## Cu substituting for Al at the Σ3 (111)[1-10] symmetric tilt grain boundary in CsCl-type RuAl, one solute atom per 0.62 nm²
RPBE results
remark: not checked against measurements
E_seg at the most stable segregation site, relative to a substitutional site in bulk RuAl (negative if bound): -0.60 eV